Calculated properties

- monoclinic HfO2 in P21/c, Se on O's site, charge -1, spin 1/2, on the O site with 3 Hf at a mean 2.08 Å, about C1 symmetry, nucleus: Hf with 7 O at 2.05 to 2.27 Å, 3.09 Å from the atom with the most spin: DD-PBE0 on HSE06 geometries Voronoi spin population of the atom 0.172 electrons
- 4H-SiC in P63mc, Cl at the C position neighboring Ti at the Si position, 4H polytype, charge +2, spin 1/2, on the quasi-cubic site of C and the quasi-cubic site of Si, about Cs symmetry, nucleus: Si with 4 C at 1.82 to 1.91 Å, 3.23 Å from the atom with the most spin, mean of 2 alike: DD-PBE0 on HSE06 geometries Voronoi spin population of the atom 0.006 electrons
- alpha-quartz SiO2 in P3221, Hg on Si's site, charge +1, spin 3/2, about C1 symmetry, nucleus: Si with 4 O at 1.60 to 1.67 Å, 1.67 Å from the atom with the most spin: r2SCAN on HSE06 geometries (remark: a lower, rearranged state exists; the ground state is unsure) Voronoi spin population of the atom -0.004 electrons
- baddeleyite (ZrO2), Hf at the Zr position neighboring an O interstitial, charge +1, spin 1/2, about C1 symmetry, nucleus: O with 1 O at 1.37 Å, 2 Zr at 2.19 to 2.58 Å and 1 Hf at 2.81 Å, part of the defect and with the most spin: r2SCAN on HSE06 geometries (remark: this charge is never the stable one) Voronoi spin population of the atom 0.503 electrons
- ordered Hf0.5Zr0.5O2 in Pc, C at the O position neighboring Si at the Hf position, polar orthorhombic phase, Hf and Zr in alternate (001) planes, charge +1, spin 1/2, on the O site with 2 Hf and 1 Zr at a mean 2.11 Å, about C1 symmetry, nucleus: Si with 3 O at 1.65 to 1.70 Å and 1 C at 1.85 Å, part of the defect, 1.85 Å from the atom with the most spin: r2SCAN on HSE06 geometries Voronoi spin population of the atom 0.025 electrons
- diamond-cubic Ge, substitutional Ga neighboring substitutional S, at the measured lattice, charge 0, spin 1/2, about C3v symmetry, nucleus: Ge with 4 Ge at 2.45 to 2.46 Å, 9.78 Å from the atom with the most spin, mean of 3 alike: r2SCAN on HSE06 geometries (remark: the cell is far too small for this state; sensitive to the k-mesh) Voronoi spin population of the atom 0.004 electrons
- theta-Al2O3, Si at the Al position neighboring Si at the Al position, charge +1, spin 1/2, on the Al site with 4 O at a mean 1.77 Å and the Al site with 4 O at a mean 1.77 Å, about Cs symmetry, nucleus: Si with 4 O at 1.67 to 1.73 Å, part of the defect and with the most spin, mean of 2 alike: DD-PBE0 on HSE06 geometries (remark: this charge is never the stable one) Voronoi spin population of the atom 0.269 electrons
- Si-I, substitutional Pt neighboring Li at an interstitial site, charge -1, spin 1, about Cs symmetry, nucleus: Pt with 4 Si at 2.32 to 2.35 Å and 1 Li at 2.45 Å, part of the defect and with the most spin: DD-PBE0 on HSE06 geometries (remark: the ground state is unsure; sensitive to the k-mesh) Voronoi spin population of the atom 0.438 electrons